DFT results

| compound | case | theory | largest Cl–W–O bond angle [degrees] |
|---|---|---|---|
| gaseous WCl5(OtBu) | name: (tert-butoxo)pentachlorotungsten | ωB97X-D3(BJ) | 176 |